Calculated properties

r2SCAN gives norbergite (Mg3SiO4F2) a rms displacement at 298 K (Mg, a) of 0.071 Å, a rms displacement at 298 K (Mg, b) of 0.073 Å, a rms displacement at 298 K (Mg, c) of 0.072 Å, a rms displacement at 298 K (Si, a) of 0.064 Å, a rms displacement at 298 K (Si, b) of 0.062 Å and a rms displacement at 298 K (Si, c) of 0.054 Å.
r2SCAN+rVV10 gives trigonal Bi2Te [P-3m1] a rms displacement at 298 K (Bi, c) of 0.134 Å, a rms displacement at 298 K (Bi, perpendicular to c) of 0.122 Å, a rms displacement at 298 K (Te, c) of 0.117 Å and a rms displacement at 298 K (Te, perpendicular to c) of 0.118 Å.
r2SCAN+U gives orthorhombic MnAl2O4 (manganese aluminum oxide) [Imma] a rms displacement at 298 K (O, a) of 0.067 Å, a rms displacement at 298 K (O, b) of 0.066 Å and a rms displacement at 298 K (O, c) of 0.063 Å.
r2SCAN+rVV10 gives monoclinic Cd2As3I [C2/c] a rms displacement at 298 K (I, a) of 0.122 Å, a rms displacement at 298 K (I, b) of 0.109 Å and a rms displacement at 298 K (I, c) of 0.180 Å.
r2SCAN+U+rVV10 predicts that trigonal VHfBr6 [P-31m] has a rms displacement at 298 K (Hf, c) of 0.122 Å, a rms displacement at 298 K (Hf, perpendicular to c) of 0.136 Å, a rms displacement at 298 K (V, c) of 0.126 Å, a rms displacement at 298 K (V, perpendicular to c) of 0.140 Å, a rms displacement at 298 K (Br, c) of 0.149 Å and a rms displacement at 298 K (Br, perpendicular to c) of 0.159 Å.
r2SCAN+rVV10 gives tetragonal AlHg2AgTe4 [I-42m] a rms displacement at 298 K (Ag, c) of 0.181 Å, a rms displacement at 298 K (Ag, perpendicular to c) of 0.186 Å, a rms displacement at 298 K (Hg, c) of 0.195 Å, a rms displacement at 298 K (Hg, perpendicular to c) of 0.191 Å, a rms displacement at 298 K (Al, c) of 0.122 Å and a rms displacement at 298 K (Al, perpendicular to c) of 0.129 Å.
r2SCAN+U predicts that monoclinic NaLiNiPO4F [P21/c] has a rms displacement at 298 K (O, a) of 0.101 Å, a rms displacement at 298 K (O, b) of 0.093 Å, a rms displacement at 298 K (O, c) of 0.093 Å, a rms displacement at 298 K (F, a) of 0.093 Å, a rms displacement at 298 K (F, b) of 0.099 Å and a rms displacement at 298 K (F, c) of 0.085 Å.
r2SCAN gives kesterite Ag2ZnGeS4 [I-4] a rms displacement at 298 K (Ag, c) of 0.179 Å, a rms displacement at 298 K (Ag, perpendicular to c) of 0.170 Å, a rms displacement at 298 K (Zn, c) of 0.125 Å, a rms displacement at 298 K (Zn, perpendicular to c) of 0.124 Å, a rms displacement at 298 K (Ge, c) of 0.101 Å and a rms displacement at 298 K (Ge, perpendicular to c) of 0.099 Å.
r2SCAN gives rhombohedral Cr3AlMn2S8 [R-3m] a rms displacement at 298 K (S, c) of 0.080 Å and a rms displacement at 298 K (S, perpendicular to c) of 0.082 Å.
r2SCAN predicts that hexagonal GdK3Si2O7 [P63/mcm] has a rms displacement at 298 K (K, c) of 0.140 Å, a rms displacement at 298 K (K, perpendicular to c) of 0.125 Å, a rms displacement at 298 K (Gd, c) of 0.071 Å, a rms displacement at 298 K (Gd, perpendicular to c) of 0.068 Å, a rms displacement at 298 K (Si, c) of 0.070 Å and a rms displacement at 298 K (Si, perpendicular to c) of 0.074 Å.
r2SCAN+rVV10 predicts that tetragonal GaInMgTe4 [I-4] has a rms displacement at 298 K (Te, c) of 0.123 Å and a rms displacement at 298 K (Te, perpendicular to c) of 0.121 Å.
r2SCAN gives tetragonal Ti6C2N [P42/mnm] a rms displacement at 298 K (Ti, c) of 0.057 Å, a rms displacement at 298 K (Ti, perpendicular to c) of 0.061 Å, a rms displacement at 298 K (C, c) of 0.060 Å, a rms displacement at 298 K (C, perpendicular to c) of 0.066 Å, a rms displacement at 298 K (N, c) of 0.059 Å and a rms displacement at 298 K (N, perpendicular to c) of 0.063 Å.
r2SCAN gives orthorhombic MnMgBaS3 [Cmcm] a rms displacement at 298 K (Ba, a) of 0.092 Å, a rms displacement at 298 K (Ba, b) of 0.098 Å, a rms displacement at 298 K (Ba, c) of 0.145 Å, a rms displacement at 298 K (Mg, a) of 0.116 Å, a rms displacement at 298 K (Mg, b) of 0.135 Å and a rms displacement at 298 K (Mg, c) of 0.097 Å.
r2SCAN predicts that K2SiO2(NH2)2 [P21/c] has a rms displacement at 298 K (H, a) of 0.192 Å, a rms displacement at 298 K (H, b) of 0.198 Å and a rms displacement at 298 K (H, c) of 0.171 Å.
r2SCAN gives tetragonal Cu3PSe4 (copper selenophosphate) [I-42m] a rms displacement at 298 K (Cu, c) of 0.128 Å, a rms displacement at 298 K (Cu, perpendicular to c) of 0.130 Å, a rms displacement at 298 K (P, c) of 0.087 Å, a rms displacement at 298 K (P, perpendicular to c) of 0.088 Å, a rms displacement at 298 K (Se, c) of 0.100 Å and a rms displacement at 298 K (Se, perpendicular to c) of 0.098 Å.
r2SCAN+U predicts that tetragonal Fe2Sr3O4Cl2 [I4/mmm] has a rms displacement at 298 K (Sr, c) of 0.090 Å, a rms displacement at 298 K (Sr, perpendicular to c) of 0.083 Å, a rms displacement at 298 K (Fe, c) of 0.087 Å, a rms displacement at 298 K (Fe, perpendicular to c) of 0.067 Å, a rms displacement at 298 K (O, c) of 0.116 Å and a rms displacement at 298 K (O, perpendicular to c) of 0.078 Å.
r2SCAN+rVV10 gives monoclinic Ba2GeSe4 [P21/m] a rms displacement at 298 K (Ba, a) of 0.130 Å, a rms displacement at 298 K (Ba, b) of 0.140 Å, a rms displacement at 298 K (Ba, c) of 0.109 Å, a rms displacement at 298 K (Ge, a) of 0.109 Å, a rms displacement at 298 K (Ge, b) of 0.108 Å and a rms displacement at 298 K (Ge, c) of 0.109 Å.
r2SCAN+U predicts that ilmenite-type sodium manganese trichloride has a rms displacement at 298 K (Na, c) of 0.156 Å, a rms displacement at 298 K (Na, perpendicular to c) of 0.154 Å, a rms displacement at 298 K (Mn, c) of 0.134 Å, a rms displacement at 298 K (Mn, perpendicular to c) of 0.123 Å, a rms displacement at 298 K (Cl, c) of 0.144 Å and a rms displacement at 298 K (Cl, perpendicular to c) of 0.138 Å.
r2SCAN predicts that monoclinic LiClO4·H2O [C2/c] has a rms displacement at 298 K (Li, a) of 0.156 Å, a rms displacement at 298 K (Li, b) of 0.160 Å, a rms displacement at 298 K (Li, c) of 0.157 Å, a rms displacement at 298 K (H, a) of 0.214 Å, a rms displacement at 298 K (H, b) of 0.222 Å and a rms displacement at 298 K (H, c) of 0.211 Å.
r2SCAN predicts that tetragonal Cu2CdGeS4 (copper cadmium germanium sulfide) [I-42m] has a rms displacement at 298 K (S, c) of 0.097 Å and a rms displacement at 298 K (S, perpendicular to c) of 0.097 Å.
r2SCAN gives rhombohedral Cr3AlMn2Se8 [R-3m] a rms displacement at 298 K (Mn, c) of 0.096 Å, a rms displacement at 298 K (Mn, perpendicular to c) of 0.097 Å, a rms displacement at 298 K (Al, c) of 0.088 Å, a rms displacement at 298 K (Al, perpendicular to c) of 0.100 Å, a rms displacement at 298 K (Cr, c) of 0.083 Å and a rms displacement at 298 K (Cr, perpendicular to c) of 0.084 Å.
r2SCAN gives orthorhombic Fe2Zr3Si3 [Cmcm] a rms displacement at 298 K (Si, a) of 0.065 Å, a rms displacement at 298 K (Si, b) of 0.075 Å and a rms displacement at 298 K (Si, c) of 0.066 Å.
r2SCAN gives orthorhombic RbAlF4 (rubidium tetrafluoroaluminate) [Pmmn] a rms displacement at 298 K (F, a) of 0.111 Å, a rms displacement at 298 K (F, b) of 0.116 Å and a rms displacement at 298 K (F, c) of 0.124 Å.
r2SCAN+U predicts that orthorhombic RhFeZnO4 [Imma] has a rms displacement at 298 K (Zn, a) of 0.075 Å, a rms displacement at 298 K (Zn, b) of 0.073 Å, a rms displacement at 298 K (Zn, c) of 0.076 Å, a rms displacement at 298 K (Fe, a) of 0.065 Å, a rms displacement at 298 K (Fe, b) of 0.076 Å and a rms displacement at 298 K (Fe, c) of 0.073 Å.